Within r2SCAN+rVV10, a shorted capacitor of polar (Pca21) ZrO2 (001) between Ti-ended TiN(111) electrodes (8 cation planes thick, rock-salt TiN strained to fit the film, abrupt single-domain model, polarization counted from cubic fluorite, with 1 O added for each outermost cation at its top interface, polarized away from the top interface, at the interface that the polarization points away from) (remark: not checked against measurements) is found to have an O(film)–Ti(electrode) contacts per unit interface area of 40.0 per nm², a minimum O(film)–Ti(electrode) interatomic distance d_min of 1.90 Å, a mean interfacial bond length between film O and electrode Ti of 2.17 Å, a Zr(film)–Ti(electrode) contacts per unit interface area of 27.5 per nm², a minimum Zr(film)–Ti(electrode) interatomic distance d_min of 3.11 Å and a mean interfacial bond length between film Zr and electrode Ti of 3.56 Å. a shorted metal/Zn0.67Mg0.33O/metal structure ((0001)-oriented wurtzite film, Ti(0001) electrodes) (8 cation planes thick, ordered alloy with zigzag chains of the rarer cation, hcp Ti strained to fit the film, single domain, at the interface that the polarization points toward) was studied in r2SCAN+rVV10 (remark: not checked against measurements; an electrode reconstructed; an interface reacted), where its O(film)–Ti(electrode) contacts per unit interface area equals 51.4 per nm², its minimum O(film)–Ti(electrode) interatomic distance d_min equals 1.98 Å, its mean interfacial bond length between film O and electrode Ti equals 2.03 Å, its Zn(film)–Ti(electrode) contacts per unit interface area equals 14.7 per nm², its minimum Zn(film)–Ti(electrode) interatomic distance d_min equals 2.59 Å and its mean interfacial bond length between film Zn and electrode Ti equals 2.64 Å.